Simulation summary

According to DFT (PBE), NbP [P-6m2] has a formation energy from the elements of -1.03 eV atom⁻¹. At the PET-OMAD-S (machine-learned potential) level, V2WMoSi8 [Cmm2] shows a formation energy from the elements of -0.54 eV atom⁻¹.